Calculated properties

Calculations on ordered Hf₀.₂₅Zr₀.₇₅S₂ (space group No. 12) with WC yield a theoretical bandgap of 0.00 eV.
Calculations on Ga₂AlIn₃Sb₆ (space group No. 157) with DFT-PBE yield a volumetric mass density of 5.167 g/cm3, a ⟨dNN⟩ of 2.744 Å, an a-axis length of 7.847 Å, a lattice parameter c of 7.482 Å and an average distance from the Sb site to its first coordination shell of 2.781 Å.
Calculations on ordered Ba₀.₅Sr₀.₅SnS₃ (space group No. 44) with BLYP yield a formation energy from the elements of -1.07 eV atom⁻¹.
With PBE+D3(BJ), we obtain for Li₂GeS₃ (lithium metathiogermanate) (space group No. 9) (remark: doubtful) an average electron effective mass of 0.63 mₑ.